[rev-vdW-DF2] decomposition of chemisorbed or physisorbed SiClF₂ to surface-bound SiClF and F on Ni/Si-terminated NiSi(111) (remark: this method missed its lab check): intrinsic activation energy of the surface step, from the adsorbed reactant = 0.65 eV
[ωB97M-V/C-PCM//B3LYP-D4 with no outer waters and a literature proton hydration energy] reaction [Co(C₃H₃O₄)(H₂O)₅]⁺ ⇌ [Co(C₃H₂O₄)(H₂O)₄] + H₂O + H⁺ in aqueous solution, ligand, in any protonation state: malonate (remark: the same calculation in ωB97M-V/SMD missed its lab check): negative base-10 logarithm of the acid dissociation constant at 25 °C = 3.0
[PBEsol ΔSCF on r²SCAN+rVV10 geometries] bare AlN(101̄0) surface, F atom (bonded to W; F-W 1.87 Å) of intact adsorbed WF6, adsorbed at a surface density of 1.08 × 10¹⁴ per cm² (remark: not checked against measurements; partly dissociated, with a bond stretched by over 18%; at best metastable, as a reacted form is lower; less sure, as electrons probably drifted into a level that the hole pulls down): F 1s core-level shift with respect to W-bound F in gaseous WF₆ = -3.39 eV
[RPBE] interstitial N at the metastable form of the coincidence interface of tetragonal MoSi2(110) with O-terminated α-quartz SiO2(0001), solute coverage 1 atom per 1.59 nm², 9:7 coincidence cell, 19° rotation, SiO₂ strained 4.4% and 4% (remark: not checked against measurements; an idealized interface, with no sites tried inside the SiO2; the partner has distorted; the clean interface may be only metastable): minimum segregation energy over all sites, referenced to an interstitial site in bulk MoSi₂ (negative = attractive) = -3.90 eV
[r²SCAN ΔSCF] amorphous In-Ga-Zn oxide (In:Ga:Zn = 10:1:1), In atom (neighbours O at 2.06, 2.12, 2.13, 2.19 and 2.24 Å; nearest metal In at 3.23 Å; 2.27 Å from the defect) at an O vacancy (charge +2; the missing O was bonded to 3 In and 1 Zn; nearest metals Zn at 2.3 Å, In at 2.3 Å, In at 2.4 Å, In at 2.7 Å and Zn at 3.1 Å) (remark: not checked against measurements; a learned potential made the glass; without the cell's charged background, about 0.2 eV higher per unit of positive charge): EB(In 3d) − ⟨EB(In 3d, defect-free film)⟩ = 0.48 eV
[r²SCAN-D4//ωB97X-D3(BJ)] gas-phase DI process e⁻ + Zn(NCO)₂ → 2e⁻ + Zn(NCO)⁺ + NCO (remark: not checked against measurements): 0 K thermochemical limit for the reaction = 13.28 eV
[optB88-vdW//rev-vdW-DF2] CH₂C(CH)O adsorbed on the Cu (111) facet (remark: the same calculation in rev-vdW-DF2 missed its lab check): formation energy relative to CH₄(g), H₂O(g) and H₂(g) = 4.83 eV
[harmonic transition-state theory on r²SCAN+rVV10//rev-vdW-DF2] SiCl₂N(CH₃)₂* ⟶ SiClN(CH₃)₂* + Cl* at the Si-terminated (011) facet of IrSi (lattice constants b < a < c) (remark: the same calculation in rev-vdW-DF2 missed its lab check on barriers): log10 k_fwd (s⁻¹) at 200 °C = 9.5, log10 k_fwd (s⁻¹) at 300 °C = 10.1, log10 k_fwd (s⁻¹) at 400 °C = 10.5, log10 kb (s⁻¹ per site, unit coverages) at 300 °C = 4.9
[r²SCAN+rVV10//rev-vdW-DF2] the reaction Sc(C2H5)Cp2* → Sc(C2H4)Cp2* + H* on Al/Sc-terminated Al3Sc(111) (remark: this method puts whole depositions too far uphill): energy of reaction with all species adsorbed separately = -0.15 eV
[harmonic transition-state theory on RPBE//rev-vdW-DF2] SiHCl* ⟶ SiH* + Cl* at the Si-terminated (011) facet of PtSi (lattice constants b < a < c): log10 k_fwd (s⁻¹) at 200 °C = 7.5, log10 k_fwd (s⁻¹) at 300 °C = 8.4, log10 k_fwd (s⁻¹) at 400 °C = 9.0, log10 kb (s⁻¹ per site, unit coverages) at 300 °C = 5.2
[r²SCAN+rVV10] acetone adsorbed on amorphous Al2O3 with 7.2 OH per nm², molecular adsorbate, areal density 0.90 nm⁻² (remark: one small patch, and a learned potential made the glass; the surface is metastable, as it has a lower form): min. d(O–Al), adsorbate O to surface Al = 1.95 Å, maximum adsorption-induced C–C bond length change = -0.032 Å, maximum change in C–O bond length upon adsorption = 0.026 Å, maximum change in C–H bond length upon adsorption = 0.012 Å
[PBEsol ΔSCF on r²SCAN geometries] wurtzite GaN, Ga-P pair (Gaᵢ–P_N), charge +1, atom: N with 5 Ga at 1.99 to 2.18 Å, 2.2 Å from the defect (remark: such values missed their lab check): N 1s core-level binding energy shift from the defect-free crystal = 0.66 eV
[r²SCAN ΔSCF] amorphous InGaZnO4, O atom (of a hydroxyl; neighbours Ga at 2.02 Å (which has 5 O), Ga at 2.08 Å (4 O), Zn at 2.10 Å (5 O); H at 0.971 Å; 0.97 Å from the defect) at an O vacancy holding two H (charge +2; as one H on metal and a hydroxyl; the missing O was bonded to 1 In and 2 Ga; nearest metals Ga at 1.9 Å, Ga at 2.1 Å, In at 2.3 Å, Zn at 2.9 Å and Zn at 3.1 Å) (remark: a learned potential made the glass; includes a lasting rearrangement of the glass; without the cell's charged background, about 0.2 eV higher per unit of positive charge): EB(O 1s) − ⟨EB(O 1s, defect-free film)⟩ = 1.87 eV
[harmonic transition-state theory on RPBE//rev-vdW-DF2] *CH₃NCH₂ → *CH₃N + *CH₂ on the Al-terminated (110) facet of Al₃Ta: log10 k_fwd (s⁻¹) at 200 °C = 4.3, log10 k_fwd (s⁻¹) at 300 °C = 6.1, log10 k_fwd (s⁻¹) at 400 °C = 7.3, log10 kb (s⁻¹ per site, unit coverages) at 300 °C = -1.0, log10 of the reaction probability per gas-surface collision at 300 °C = -6.6
[LAK + Landauer transport] C atom in an interstitial site of the asymmetric 22° (10 9̄ 1̄ 7)/(5 1̄1 6 7) GB in hcp Ru, rank 63 among 101 sites, lowest MLIP energy first, solute density 0.84 nm⁻² (remark: the same calculation in r2SCAN missed its lab check on pure metals' clean boundaries): solute-induced increase in specific grain boundary resistance = 0 fΩ m², specific resistance = 0.664 fΩ m², ⟨R⟩ for electrons impinging from the (10 9̄ 1̄ 7) grain = 50.8 %, ⟨R⟩ for electrons impinging from the (5 1̄1 6 7) grain = 52.0 %, Landauer conductance divided by cross-sectional area = 0.7738 ×10¹⁵ S/m²
[HSE06] monoclinic HfO₂ in P2₁/c, #14, vacancy-In pair (V_O–In_Hf), charge -2, spin 1/2, on the O site with 3 Hf at a mean 2.08 Å, about C1 symmetry, nucleus: Hf with 7 O at 2.05 to 2.23 Å, 3.42 Å from the atom with the most spin: site spin magnetisation (Voronoi-cell integration) = 0.013 electrons, s-orbital spin population in the atom's PAW sphere = 0.001 electrons, Nd↑ − Nd↓ in the atom's PAW sphere = 0.012 electrons
[PBEsol on HSE06 geometries] 4H-SiC in P6₃mc, #186, O-As pair (Oᵢ–As_Si), 4H polytype, charge 0, spin 1/2, on the quasi-cubic site of Si, about C1 symmetry, nucleus: C with 4 Si at 1.86 to 1.88 Å, 1.86 Å from the atom with the most spin (remark: this charge is never the stable one; probably depends on the cell's size; rough, as it's sensitive to the k-mesh): ¹³C Fermi contact term a = 42.1 MHz, ¹³C anisotropic hyperfine parameter b (A∥ = a + 2b) = 0.21 MHz
[RPBE//rev-vdW-DF2] dissociation step *Si(CH₃)₃ → *Si(CH₃)₂ + *CH₃ on the (111) facet of Ni: intrinsic activation energy of the surface step, from the adsorbed reactant = 0.49 eV
[PBEsol on r²SCAN geometries] RhAl in Pm-3m, slip by 1/2[1-11] on (110), under 2% tensile biaxial strain in the plane (remark: not checked against measurements): GSFE at full slip (normal relaxation only) = 1403 mJ/m²
[DD-PBE0 on HSE06 geometries] diamond cubic Si, interstitial Os atom (Osᵢ), charge +1, spin 1/2, about D2d symmetry, nucleus: Si with 4 Si at 2.35 Å, 5.95 Å from the atom with the most spin, mean of 4 alike (remark: sensitive to the k-mesh): site spin magnetisation (Voronoi-cell integration) = 0.008 electrons
[ωB97X-D3(BJ)] gas-phase TS connecting the reactants WCl₅ and C₆H₅OH with the products W(OC₆H₅)Cl₄ and HCl, doublet path; second reactant: a molecular model of a phenolic hydroxyl; surface modeled: an oxidised carbon mask, or a resist: magnitude of the imaginary wavenumber = 851 cm⁻¹, Σq_Hirshfeld (atoms of reactant 1) = -0.08 e, net spin population on the first reactant fragment = 1.00
[r²SCAN] amorphous InGaZnO_x (In/Ga/Zn molar ratio 1/1/4), O atom (of those within 4 Å) whose 1s level changes most at interstitial H (charge -1) (remark: such values missed their lab check; a learned potential made the glass; some sites include a lasting rearrangement of the glass; most sites probably have a lower form): 16-site mean of the magnitude of C_Q = eQV_zz/h for O-17 = 3.58 MHz, smallest absolute ¹⁷O quadrupole coupling constant C_Q among 16 sites = 0.94 MHz, maximum magnitude of the ¹⁷O quadrupolar coupling constant C_Q over 16 sites = 4.75 MHz, variability (1 SD) in the magnitude of the ¹⁷O QCC (C_Q) across 16 sites = 1.09 MHz, average absolute ¹⁷O quadrupole coupling constant C_Q for the 3 sites where O is bonded to 1 In and 2 Zn = 3.81 MHz, average absolute ¹⁷O quadrupole coupling constant C_Q for the 3 sites where O is bonded to 1 In and 3 Zn = 3.33 MHz
[r²SCAN+rVV10] tBuNH2 adsorbed on bare TiN(100), coverage 0.86 per nm², intact: min. d(N–Ti), adsorbate N to surface Ti = 2.32 Å, maximum change in C–N bond length upon adsorption = 0.016 Å
[transition-state theory with Eckart tunneling on PW6B95-D3(BJ)//ωB97X-D3(BJ)] SiH₂(CH₃)(N(CH₃)₂) + AlH(CH₃)₂ product channel of the gas-phase SiH₃N(CH₃)₂ + Al(CH₃)₃ reaction (remark: not checked against measurements): log10 k at 100 °C (high-pressure limit, k in cm³ molecule⁻¹ s⁻¹) = -22.5, log10 k at 200 °C (high-pressure limit, k in cm³ molecule⁻¹ s⁻¹) = -21.1, log10 k at 300 °C (high-pressure limit, k in cm³ molecule⁻¹ s⁻¹) = -20.2, log10 k at 400 °C (high-pressure limit, k in cm³ molecule⁻¹ s⁻¹) = -19.5
[ωB97M-V//ωB97X-D3(BJ)] process TiI₃(g) + e⁻ → TiI₂(g) + I⁺(g) + 2e⁻ (remark: not checked against measurements; includes a large, rough spin-orbit shift): 0 K thermochemical limit for the reaction = 12.94 eV
[ωB97M-V//ωB97X-D3(BJ)] gas-phase dissociative electron attachment e⁻ + MoOCl(OEt) → MoOCl + OEt⁻ (remark: not checked against measurements): 0 K thermochemical limit for the reaction = 2.52 eV
[PBE0-D3(BJ)//ωB97X-D3(BJ)] dissociative electron capture by Mo(NH₂)₄ in the gas phase giving Mo(NH₂)₃ + NH₂⁻ (remark: not checked against measurements): 0 K thermochemical limit for the reaction = 2.30 eV
[r²SCAN-D4//ωB97X-D3(BJ)] gaseous IrFCl2, name: dichlorofluoroiridium (remark: not checked against measurements): vertical IE = 9.75 eV, vertical electron affinity = 2.76 eV, EA_adiab = 2.99 eV, VDE (anion) = 3.19 eV
[r²SCAN with spin–orbit coupling + Boltzmann transport with a constant mean free path] Mg5Hg3 in P63/mcm, r2SCAN structure (remark: the same calculation in r2SCAN missed its lab check): 295 K ordinary Hall coeff. (low field, B along a, − for electrons, + for holes) = 6.58 ×10⁻¹⁰ m³/C, ordinary Hall coefficient R0 in the low-field limit (T = 295 K, H ∥ c, negative for electrons) = 6.69 ×10⁻¹⁰ m³/C, directional mean of the ordinary Hall coefficient for ωcτ ≪ 1 at 295 K (RH < 0 for electrons) = 6.62 ×10⁻¹⁰ m³/C
[HSE06 on r²SCAN geometries] amorphous In-Ga-Zn oxide (In:Ga:Zn = 3:1:2), H atom (of a hydroxyl; nearest O at 0.984 and 1.99 Å; its O has Zn at 2.09 Å (which has 4 O), In at 2.20 Å (5 O), In at 2.33 Å (6 O)) at interstitial H (charge -1; as a hydroxyl; nearest metals Zn at 2.3 Å, Zn at 2.5 Å, In at 2.8 Å, In at 2.8 Å and Zn at 2.9 Å) (remark: such values missed their lab check, which had only other elements; a learned potential made the glass; it may ionize in a larger cell; metals trap two of the electrons, and in HSE06 such forms are almost never as stable as charge +1): ²H NMR quadrupolar coupling parameter C_Q = 0.245 MHz, asymmetry parameter of the nuclear quadrupole interaction = 0.02
[HSE06-D3//r²SCAN+rVV10] Ta(NtBu)(NEt2)3 adsorbed on bare InP(110), coverage 0.51 per nm², intact (remark: the same calculation in r2SCAN+rVV10 missed its lab check): adsorption energy, negative when adsorption is favourable = -1.83 eV
[HSE06 on r²SCAN geometries] amorphous In-Zn oxide (In:Zn = 1:3), Zn atom (bonded to 4 O at 1.92 to 2.08 Å), defect-free, quenched sample 1 (remark: such values missed their lab check; a learned potential made the glass): QCC C_Q for Zn-67 = 24.9 MHz